Simulation summary

Calculations on adsorbed AlClI₂ on the Al/Cu-terminated (001) facet of the η2 phase of CuAl (lattice parameters a > c > b) with RPBE//rev-vdW-DF2 (remark: the same calculation in rev-vdW-DF2 missed its lab check on binding energies) yield a ΔG_ads (harmonic approximation, 200 °C, 10 Pa) of -0.10 eV, a ΔG_ads (harmonic approximation, 300 °C, 10 Pa) of 0.17 eV and a ΔG_ads (harmonic approximation, 400 °C, 10 Pa) of 0.44 eV.

Calculations on Al(iPr-amd)(C2H5)2 adsorbed on Al-terminated Ni2Al3(10-11) (iPr-amd: N,N'-diisopropylacetamidinate) with rev-vdW-DF2 (remark: this method missed its lab check on binding energies; some starts fell apart, so it may be short-lived) yield a ΔG_ads (harmonic approximation, 200 °C, 10 Pa) of 0.04 eV, a ΔG_ads (harmonic approximation, 300 °C, 10 Pa) of 0.42 eV and a ΔG_ads (harmonic approximation, 400 °C, 10 Pa) of 0.80 eV.

Calculations on Cu(P(CH3)3)Cp adsorbed on Al/Cu-terminated θ-CuAl2(101) with r2SCAN+rVV10//rev-vdW-DF2 (remark: the same calculation in rev-vdW-DF2 missed its lab check on binding energies; a bond is so stretched that an adsorbate may be little more than its pieces; some starts fell apart, so it may be short-lived) yield a ΔG_ads (harmonic approximation, 200 °C, 10 Pa) of -0.54 eV, a ΔG_ads (harmonic approximation, 300 °C, 10 Pa) of -0.26 eV and a ΔG_ads (harmonic approximation, 400 °C, 10 Pa) of 0.01 eV.

With optB88-vdW//rev-vdW-DF2, we obtain for Al(CH₃)F₂ on aluminum-terminated D0₂₃-structured ZrAl₃(110) (remark: the same calculation in rev-vdW-DF2 missed its lab check on binding energies) a ΔG_ads (harmonic approximation, 200 °C, 10 Pa) of -0.67 eV, a ΔG_ads (harmonic approximation, 300 °C, 10 Pa) of -0.40 eV and a ΔG_ads (harmonic approximation, 400 °C, 10 Pa) of -0.13 eV.